Crystal  Space group  Functional  Net moment [μB per atom]
Cu₃MnSe₂S₂  Cmm2  r²SCAN  0.00